Q: What does r2SCAN meta-GGA give for the Rh-Pd-Pt compound RhPd4Pt5 (P4/mmm, #123)?
A: The ε″ (interband, 0.5 eV) is 138, the ε″ (interband, 0.75 eV) is 77, the ε″ (interband, 1 eV) is 52, the ε″ (interband, 1.25 eV) is 39, the ε″ (interband, 1.5 eV) is 31 and the ε″ (interband, 2 eV) is 21.